| compound | symmetry | system | functional | remark | maximum zone-center phonon frequency (no LO-TO splitting) [cm-1] |
|---|---|---|---|---|---|
| Al3 Ga2 N6 Sc1 | P3m1, #156 | - | DFT (PBEsol) | without LO-TO splitting | 804 |
| Ta2W2Cu | C2/m | - | DFT (PBEsol) | without LO-TO splitting | 185 |
| Be1 Ge2 Mg1 P4 | I-4, #82 | -2.4% (001) biaxial strain | DFT (r2SCAN) | without LO-TO splitting | 553 |
| Al4 Y1 Zr1 | F-43m, #216 | - | DFT (LDA) | without LO-TO splitting | 443 |
| S6 Te2 Ti1 W3 | P3m1, #156 | - | r2SCAN+D3(BJ) | without LO-TO splitting | 420 |
| Cr2 Hf3 Mo6 Zr1 | R3m, #160 | - | DFT (PBEsol) | without LO-TO splitting | 347 |
| O6 Sr2 Ta1 Tl1 | Fm-3m, #225 | - | hybrid DFT (HSE06) | without LO-TO splitting | 874 |
| Ca1 O6 Ta2 | P4/mmm, #123 | - | PET-OMat-S (machine-learned potential) | without LO-TO splitting | 883 |
| Au1 Hf2 Mo1 | P4/mmm, #123 | - | HSE12s | without LO-TO splitting | 209 |
| SrCa2SSe2 | Immm | -1.2% biaxial strain in the (001) plane | DFT (LDA) | without LO-TO splitting | 255 |
| Al2 Se2 Te1 | I4₁md, #109 | [100] axis strained uniaxially by -3% | DFT (PBEsol) | without LO-TO splitting | 432 |
| As2 Cs1 Mg2 Rb1 | P4mm, #99 | - | PET-OMAD-S (machine-learned potential) | without LO-TO splitting | 281 |
| Au4 Nb1 | I4/m, #87 | [001] axis strained uniaxially by -0.8% | PET-OMat-S (machine-learned potential) | without LO-TO splitting | 153 |
| Bi1 Cs1 F6 Na2 | R3, #146 | - | DFT (PBEsol) | without LO-TO splitting | 411 |
| Al1 O6 Sc1 Y2 | C2/m, #12 | - | DFT (PBEsol) | without LO-TO splitting | 724 |
| Cd2 P4 Si1 Sn1 | I-4, #82 | -2.4% (110) biaxial strain | DFT (r2SCAN) | without LO-TO splitting | 483 |
| L12 Ni₃Fe | - | +2.4% (001) biaxial strain | MACE-MPA-0 (machine-learned potential) | without LO-TO splitting | 261 |
| Cu2 Ga2 Hf1 Mg1 | P-3m1, #164 | - | DFT (PBEsol) | without LO-TO splitting | 287 |
| Ir1 Nb1 Sn1 | F-43m, #216 | - | hybrid DFT (HSE06) | without LO-TO splitting | 200 |
| Co1 W2 | I4/mcm, #140 | - | EAM (force field) | without LO-TO splitting | 347 |
| SrBi2O4 | C2/m | on the lattice of CaBi2O4 | DFT (r2SCAN) | without LO-TO splitting | 509 |
| Ti3WAl2 | P-3m1 | - | DFT (PBEsol) | without LO-TO splitting | 377 |
| Al2ScZn | F-43m | - | PET-OMat-S (machine-learned potential) | without LO-TO splitting | 266 |
| Ba1 Ni1 Zn2 | R-3m, #166 | - | hybrid DFT (HSE06) | without LO-TO splitting | 185 |